{"compound": "NiAuZn₂", "space_group": "I4/mmm", "method": "r2SCAN", "plasma frequency [eV]": 7.28, "√⟨v_F²⟩ [×10⁵ m/s]": 9.42, "ρ_0λ product [×10⁻¹⁶ Ω m²]": 9.64, "minimum plasma energy ħω_p [eV]": 6.28, "ω_p,max [eV]": 8.94, "product of resistivity and electron mean free path along the most favourable axis [×10⁻¹⁶ Ω m²]": 6.60}
{"compound": "La₂RhGe₂", "space_group": "C2/m", "method": "r2SCAN", "plasma frequency [eV]": 2.38, "√⟨v_F²⟩ [×10⁵ m/s]": 2.62, "ρ_0λ product [×10⁻¹⁶ Ω m²]": 27.7, "minimum plasma energy ħω_p [eV]": 1.94, "ω_p,max [eV]": 2.94, "product of resistivity and electron mean free path along the most favourable axis [×10⁻¹⁶ Ω m²]": 22.5}
{"compound": "Ba₂Ir₃ZnSn₄", "space_group": "P-4m2", "method": "r2SCAN", "plasma frequency [eV]": 3.84, "√⟨v_F²⟩ [×10⁵ m/s]": 4.39, "ρ_0λ product [×10⁻¹⁶ Ω m²]": 15.9, "minimum plasma energy ħω_p [eV]": 2.39, "ω_p,max [eV]": 4.39, "product of resistivity and electron mean free path along the most favourable axis [×10⁻¹⁶ Ω m²]": 12.4}
{"compound": "Y₂CO", "space_group": "R-3m", "method": "r2SCAN", "plasma frequency [eV]": 0.38, "√⟨v_F²⟩ [×10⁵ m/s]": 2.36, "ρ_0λ product [×10⁻¹⁶ Ω m²]": 935, "minimum plasma energy ħω_p [eV]": 0.33, "ω_p,max [eV]": 0.41, "product of resistivity and electron mean free path along the most favourable axis [×10⁻¹⁶ Ω m²]": 861}
{"compound": "MnRhAs₆", "space_group": "C2/m", "method": "r2SCAN", "plasma frequency [eV]": 2.27, "√⟨v_F²⟩ [×10⁵ m/s]": 3.68, "ρ_0λ product [×10⁻¹⁶ Ω m²]": 38.0, "minimum plasma energy ħω_p [eV]": 2.20, "ω_p,max [eV]": 2.34, "product of resistivity and electron mean free path along the most favourable axis [×10⁻¹⁶ Ω m²]": 36.2}
{"compound": "Ba₂Zn₄InSn₃", "space_group": "P-4m2", "method": "r2SCAN", "plasma frequency [eV]": 3.86, "√⟨v_F²⟩ [×10⁵ m/s]": 7.54, "ρ_0λ product [×10⁻¹⁶ Ω m²]": 28.6, "minimum plasma energy ħω_p [eV]": 1.66, "ω_p,max [eV]": 4.58, "product of resistivity and electron mean free path along the most favourable axis [×10⁻¹⁶ Ω m²]": 21.3}
{"compound": "Sr2Zn5Sn", "space_group": "Cmcm", "method": "r2SCAN", "plasma frequency [eV]": 3.28, "√⟨v_F²⟩ [×10⁵ m/s]": 3.87, "ρ_0λ product [×10⁻¹⁶ Ω m²]": 19.7, "minimum plasma energy ħω_p [eV]": 2.71, "ω_p,max [eV]": 3.75, "product of resistivity and electron mean free path along the most favourable axis [×10⁻¹⁶ Ω m²]": 15.6}
{"compound": "NpFeC₂", "space_group": "Amm2", "method": "r2SCAN", "plasma frequency [eV]": 1.63, "√⟨v_F²⟩ [×10⁵ m/s]": 1.43, "ρ_0λ product [×10⁻¹⁶ Ω m²]": 28.9, "minimum plasma energy ħω_p [eV]": 1.35, "ω_p,max [eV]": 1.94, "product of resistivity and electron mean free path along the most favourable axis [×10⁻¹⁶ Ω m²]": 20.8}
{"compound": "HfZrTi₂N₄", "space_group": "P2/m", "method": "r2SCAN", "plasma frequency [eV]": 6.80, "√⟨v_F²⟩ [×10⁵ m/s]": 6.97, "ρ_0λ product [×10⁻¹⁶ Ω m²]": 7.71, "minimum plasma energy ħω_p [eV]": 6.55, "ω_p,max [eV]": 7.01, "product of resistivity and electron mean free path along the most favourable axis [×10⁻¹⁶ Ω m²]": 7.41}
{"compound": "V₂Fe₃Si", "space_group": "P6₃/mmc", "method": "r2SCAN", "plasma frequency [eV]": 2.29, "√⟨v_F²⟩ [×10⁵ m/s]": 1.57, "ρ_0λ product [×10⁻¹⁶ Ω m²]": 15.8, "minimum plasma energy ħω_p [eV]": 1.87, "ω_p,max [eV]": 2.95, "product of resistivity and electron mean free path along the most favourable axis [×10⁻¹⁶ Ω m²]": 9.70}
{"compound": "BaZnGa", "space_group": "C2/m", "method": "r2SCAN", "plasma frequency [eV]": 3.44, "√⟨v_F²⟩ [×10⁵ m/s]": 4.87, "ρ_0λ product [×10⁻¹⁶ Ω m²]": 22.4, "minimum plasma energy ħω_p [eV]": 2.72, "ω_p,max [eV]": 3.78, "product of resistivity and electron mean free path along the most favourable axis [×10⁻¹⁶ Ω m²]": 18.1}
{"compound": "Ba3Sr", "space_group": "P-6m2", "method": "r2SCAN", "plasma frequency [eV]": 1.49, "√⟨v_F²⟩ [×10⁵ m/s]": 3.44, "ρ_0λ product [×10⁻¹⁶ Ω m²]": 83.9, "minimum plasma energy ħω_p [eV]": 1.21, "ω_p,max [eV]": 1.94, "product of resistivity and electron mean free path along the most favourable axis [×10⁻¹⁶ Ω m²]": 53.9}
{"compound": "Mn₅Sn", "space_group": "Cmmm", "method": "r2SCAN", "plasma frequency [eV]": 3.49, "√⟨v_F²⟩ [×10⁵ m/s]": 4.02, "ρ_0λ product [×10⁻¹⁶ Ω m²]": 17.2, "minimum plasma energy ħω_p [eV]": 2.62, "ω_p,max [eV]": 3.85, "product of resistivity and electron mean free path along the most favourable axis [×10⁻¹⁶ Ω m²]": 14.6}
{"compound": "La₃Tl", "space_group": "Pm-3m", "method": "r2SCAN", "plasma frequency [eV]": 3.34, "√⟨v_F²⟩ [×10⁵ m/s]": 3.64, "ρ_0λ product [×10⁻¹⁶ Ω m²]": 17.1, "degree of spin polarization of the current [%]": 10}
{"compound": "YGe₃", "space_group": "Cmcm", "method": "r2SCAN", "plasma frequency [eV]": 5.18, "√⟨v_F²⟩ [×10⁵ m/s]": 8.44, "ρ_0λ product [×10⁻¹⁶ Ω m²]": 16.6, "minimum plasma energy ħω_p [eV]": 2.77, "ω_p,max [eV]": 6.24, "product of resistivity and electron mean free path along the most favourable axis [×10⁻¹⁶ Ω m²]": 12.2}
{"compound": "Pd₂Ag₅Au₅", "space_group": "C2/m", "method": "r2SCAN", "plasma frequency [eV]": 6.05, "√⟨v_F²⟩ [×10⁵ m/s]": 9.49, "ρ_0λ product [×10⁻¹⁶ Ω m²]": 13.8, "minimum plasma energy ħω_p [eV]": 5.67, "ω_p,max [eV]": 6.61, "product of resistivity and electron mean free path along the most favourable axis [×10⁻¹⁶ Ω m²]": 12.4}
{"compound": "Zr₄AgN₂", "space_group": "Cmcm", "method": "r2SCAN", "plasma frequency [eV]": 2.90, "√⟨v_F²⟩ [×10⁵ m/s]": 3.91, "ρ_0λ product [×10⁻¹⁶ Ω m²]": 23.5, "minimum plasma energy ħω_p [eV]": 2.41, "ω_p,max [eV]": 3.50, "product of resistivity and electron mean free path along the most favourable axis [×10⁻¹⁶ Ω m²]": 16.8}
{"compound": "Hf₃Rh₂CuZn₃", "space_group": "P-62m", "method": "r2SCAN", "plasma frequency [eV]": 3.33, "√⟨v_F²⟩ [×10⁵ m/s]": 3.88, "ρ_0λ product [×10⁻¹⁶ Ω m²]": 19.4, "minimum plasma energy ħω_p [eV]": 2.51, "ω_p,max [eV]": 4.55, "product of resistivity and electron mean free path along the most favourable axis [×10⁻¹⁶ Ω m²]": 12.1}
{"compound": "MgCo2Ge", "space_group": "Fm-3m", "method": "r2SCAN", "plasma frequency [eV]": 4.02, "√⟨v_F²⟩ [×10⁵ m/s]": 6.02, "ρ_0λ product [×10⁻¹⁶ Ω m²]": 18.8}
{"compound": "Co₆GaB₂", "space_group": "Immm", "method": "r2SCAN", "plasma frequency [eV]": 2.94, "√⟨v_F²⟩ [×10⁵ m/s]": 2.07, "ρ_0λ product [×10⁻¹⁶ Ω m²]": 15.8, "minimum plasma energy ħω_p [eV]": 2.75, "ω_p,max [eV]": 3.05, "product of resistivity and electron mean free path along the most favourable axis [×10⁻¹⁶ Ω m²]": 15.1}
{"compound": "Ti₆Au₂ON", "space_group": "Fm-3m", "method": "r2SCAN", "plasma frequency [eV]": 2.81, "√⟨v_F²⟩ [×10⁵ m/s]": 3.26, "ρ_0λ product [×10⁻¹⁶ Ω m²]": 23.1, "degree of spin polarization of the current [%]": -34}
{"compound": "HfMoAl₆", "space_group": "P4/mmm", "method": "r2SCAN", "plasma frequency [eV]": 2.54, "√⟨v_F²⟩ [×10⁵ m/s]": 3.55, "ρ_0λ product [×10⁻¹⁶ Ω m²]": 30.4, "minimum plasma energy ħω_p [eV]": 2.32, "ω_p,max [eV]": 2.64, "product of resistivity and electron mean free path along the most favourable axis [×10⁻¹⁶ Ω m²]": 28.0}
{"compound": "TiMoGe", "space_group": "Pnma", "method": "r2SCAN", "plasma frequency [eV]": 3.16, "√⟨v_F²⟩ [×10⁵ m/s]": 3.70, "ρ_0λ product [×10⁻¹⁶ Ω m²]": 19.4, "minimum plasma energy ħω_p [eV]": 2.83, "ω_p,max [eV]": 3.37, "product of resistivity and electron mean free path along the most favourable axis [×10⁻¹⁶ Ω m²]": 17.1}
{"compound": "Y₃Rh₇As₄", "space_group": "C2/m", "method": "r2SCAN", "plasma frequency [eV]": 2.56, "√⟨v_F²⟩ [×10⁵ m/s]": 2.68, "ρ_0λ product [×10⁻¹⁶ Ω m²]": 21.9, "minimum plasma energy ħω_p [eV]": 2.13, "ω_p,max [eV]": 2.99, "product of resistivity and electron mean free path along the most favourable axis [×10⁻¹⁶ Ω m²]": 16.7}
{"compound": "Ag₄Zn₂Ga₅", "space_group": "C2/m", "method": "r2SCAN", "plasma frequency [eV]": 7.55, "√⟨v_F²⟩ [×10⁵ m/s]": 11.3, "ρ_0λ product [×10⁻¹⁶ Ω m²]": 10.2, "minimum plasma energy ħω_p [eV]": 6.47, "ω_p,max [eV]": 8.08, "product of resistivity and electron mean free path along the most favourable axis [×10⁻¹⁶ Ω m²]": 8.92}
{"compound": "Pt₂Ag₃Au₂", "space_group": "C2/m", "method": "r2SCAN", "plasma frequency [eV]": 5.37, "√⟨v_F²⟩ [×10⁵ m/s]": 8.05, "ρ_0λ product [×10⁻¹⁶ Ω m²]": 14.6, "minimum plasma energy ħω_p [eV]": 4.95, "ω_p,max [eV]": 6.11, "product of resistivity and electron mean free path along the most favourable axis [×10⁻¹⁶ Ω m²]": 12.0}
{"compound": "TiMn₃", "space_group": "Cm", "method": "r2SCAN", "plasma frequency [eV]": 0.96, "√⟨v_F²⟩ [×10⁵ m/s]": 0.91, "ρ_0λ product [×10⁻¹⁶ Ω m²]": 54.3, "minimum plasma energy ħω_p [eV]": 0.81, "ω_p,max [eV]": 1.14, "product of resistivity and electron mean free path along the most favourable axis [×10⁻¹⁶ Ω m²]": 42.3}
{"compound": "La₄Bi₂PSe", "space_group": "P2/m", "method": "r²SCAN+rVV10", "plasma frequency [eV]": 2.99, "√⟨v_F²⟩ [×10⁵ m/s]": 5.91, "ρ_0λ product [×10⁻¹⁶ Ω m²]": 32.6, "minimum plasma energy ħω_p [eV]": 2.91, "ω_p,max [eV]": 3.04, "product of resistivity and electron mean free path along the most favourable axis [×10⁻¹⁶ Ω m²]": 31.9}
{"compound": "Y₆RhP₂S₃", "space_group": "C2/m", "method": "r2SCAN", "plasma frequency [eV]": 2.39, "√⟨v_F²⟩ [×10⁵ m/s]": 3.37, "ρ_0λ product [×10⁻¹⁶ Ω m²]": 32.9, "minimum plasma energy ħω_p [eV]": 1.79, "ω_p,max [eV]": 2.84, "product of resistivity and electron mean free path along the most favourable axis [×10⁻¹⁶ Ω m²]": 24.4}
{"compound": "La₆PdAu₂C", "space_group": "P2₁/c", "method": "r2SCAN", "plasma frequency [eV]": 1.68, "√⟨v_F²⟩ [×10⁵ m/s]": 1.82, "ρ_0λ product [×10⁻¹⁶ Ω m²]": 34.2, "minimum plasma energy ħω_p [eV]": 1.59, "ω_p,max [eV]": 1.82, "product of resistivity and electron mean free path along the most favourable axis [×10⁻¹⁶ Ω m²]": 29.3}
{"compound": "Th₃Ni₄Si₄", "space_group": "Immm", "method": "r2SCAN", "plasma frequency [eV]": 3.17, "√⟨v_F²⟩ [×10⁵ m/s]": 3.29, "ρ_0λ product [×10⁻¹⁶ Ω m²]": 18.0, "minimum plasma energy ħω_p [eV]": 2.94, "ω_p,max [eV]": 3.33, "product of resistivity and electron mean free path along the most favourable axis [×10⁻¹⁶ Ω m²]": 15.9}
{"compound": "Hf₃Mn₂Ru", "space_group": "Cmmm", "method": "r2SCAN", "plasma frequency [eV]": 3.29, "√⟨v_F²⟩ [×10⁵ m/s]": 3.65, "ρ_0λ product [×10⁻¹⁶ Ω m²]": 18.0, "minimum plasma energy ħω_p [eV]": 2.79, "ω_p,max [eV]": 3.66, "product of resistivity and electron mean free path along the most favourable axis [×10⁻¹⁶ Ω m²]": 14.0}